ScZr12Al3 (space group P4/mmm, no. 123), neutral zirconium-site vacancy (V_Zr) (site 4 of 5), 32-atom supercell, referenced to the pure elements
functional: r²SCAN
ΔE_f: 2.28 eV

ordered NbW0.5Mo0.5 (space group P4/mmm, no. 123), neutral niobium antisite on the tungsten site (Nb_W), 32-atom supercell, referenced to the pure elements
functional: HSE
remark: doubtful: it includes the strain energy of another functional's geometry
ΔE_f: 0.05 eV

GaBP2 (space group Pmc2_1, no. 26), neutral boron-site vacancy (V_B), 32-atom supercell, referenced to the pure elements
functional: MS1
remark: doubtful: it includes the strain energy of another functional's geometry
ΔE_f: 3.46 eV

VHf3TaS10 (space group P3m1), neutral Hf interstitial, 45-atom cell, from the pure elements
functional: r²SCAN+D3(BJ)
ΔE_f: -1.40 eV

Ag4CuIn (space group Cm, no. 8), neutral interstitial hydrogen atom (H_i), 36-atom supercell, referenced to the pure elements
functional: GGA-PBEsol
ΔE_f: 0.28 eV

In5NP4 (space group I-4, no. 82), neutral nitrogen antisite on the phosphorus site (N_P), 30-atom supercell, referenced to the pure elements
functional: HSE
remark: doubtful: it includes the strain energy of another functional's geometry
ΔE_f: 1.69 eV

Sr2IrAuIn4 (space group Amm2, no. 38), neutral indium antisite on the gold site (In_Au), 32-atom supercell, referenced to the pure elements
functional: PET-OMat-S (machine-learned potential)
ΔE_f: 1.01 eV

CrHfCN (space group P3m1), neutral Hf vacancy (next to 6 N), 48-atom cell, from the pure elements
functional: GGA-PBEsol
ΔE_f: 4.75 eV

Y2NiAl8 (space group P4/mmm, no. 123), neutral aluminum antisite on the yttrium site (Al_Y), 33-atom supercell, referenced to the pure elements
functional: HSE
remark: doubtful: it includes the strain energy of another functional's geometry
ΔE_f: 2.87 eV

ordered Ga0.5Al0.5Sb (space group Pmm2, no. 25), neutral aluminum-site vacancy (V_Al) (site 1 of 3), 24-atom supercell, referenced to the pure elements
functional: rVV10
remark: doubtful: it includes the strain energy of another functional's geometry
ΔE_f: 1.74 eV

BaAg2SiSe2Te2 (space group C2), neutral Ba vacancy, 32-atom cell, from the pure elements
functional: GGA-PBEsol
ΔE_f: 4.80 eV

Ba4Ga2O (space group P2_1/m, no. 11), neutral gallium-site vacancy (V_Ga) (7-fold site), 28-atom supercell, referenced to the pure elements
functional: PET-OMAD-S (machine-learned potential)
ΔE_f: 1.25 eV

Ta4CoP (space group I422, no. 97), neutral cobalt antisite on the phosphorus site (Co_P), 24-atom supercell, referenced to the pure elements
functional: r²SCAN
ΔE_f: 2.51 eV

Sn2BiSbSe5 (space group Cm, no. 8), neutral tin antisite on the bismuth site (Sn_Bi), 36-atom supercell, referenced to the pure elements
functional: HSE
remark: doubtful: it includes the strain energy of another functional's geometry
ΔE_f: -0.08 eV

Sc4PdGa3 (space group Pmm2, no. 25), neutral scandium antisite on the gallium site (Sc_Ga) (site 2 of 3), 32-atom supercell, referenced to the pure elements
functional: HSE
remark: doubtful: it includes the strain energy of another functional's geometry
ΔE_f: 1.98 eV

Ba2YZrO6 (space group C2/m), neutral O vacancy (5-fold site), 30-atom cell, from the pure elements
functional: r²SCAN+D3(BJ)
remark: doubtful: it includes the strain energy of another functional's geometry
ΔE_f: -0.07 eV

Hg2AsCl2 (space group C2/m, no. 12), neutral arsenic self-interstitial (As_i), 40-atom supercell, referenced to the pure elements
functional: r²SCAN
ΔE_f: 1.76 eV

Ti8CN3 (space group P-4m2, no. 115), neutral titanium-site vacancy (V_Ti) (site 1 of 4), 24-atom supercell, referenced to the pure elements
functional: r²SCAN
ΔE_f: 3.86 eV

Zr5P2Se4 (space group C2/m, no. 12), neutral phosphorus self-interstitial (P_i), 33-atom supercell, referenced to the pure elements
functional: HSE06+D3(BJ)
remark: doubtful: it includes the strain energy of another functional's geometry
ΔE_f: 1.47 eV

ordered Ge1.5Si1.5C (space group Pmm2, no. 25), neutral silicon-site vacancy (V_Si) (site 2 of 3), 32-atom supercell, referenced to the pure elements
functional: rSCAN
remark: doubtful: it includes the strain energy of another functional's geometry
ΔE_f: 0.58 eV

Sr2Pd3InSn4 (space group P-4m2, no. 115), neutral indium self-interstitial (In_i), 30-atom supercell, referenced to the pure elements
functional: BEEF-vdW
remark: doubtful: it includes the strain energy of another functional's geometry
ΔE_f: 1.46 eV

Ba2CdBi2 (space group Cmc2_1, no. 36), neutral barium-site vacancy (V_Ba) (7-fold site), 30-atom supercell, referenced to the pure elements
functional: PBEsol+D3
remark: doubtful: it includes the strain energy of another functional's geometry
ΔE_f: 4.39 eV

MgRuNiGa (space group Pmmm, no. 47), neutral ruthenium antisite on the magnesium site (Ru_Mg), 32-atom supercell, referenced to the pure elements
functional: r²SCAN
ΔE_f: 0.86 eV

RhCu4 (space group I4/m, no. 87), neutral rhodium-site vacancy (V_Rh), Rh-rich environment, 30 atoms per supercell
functional: BEEF-vdW
remark: doubtful: it includes the strain energy of another functional's geometry
ΔE_f: 0.35 eV